* Al2InKSe4 (I422): r2SCAN+rVV10 mean atomic volume 25.4 Å^3/atom
* Sc4MgYbO8 (F-43m): DFT (PBE) mean atomic volume 12.9 Å^3/atom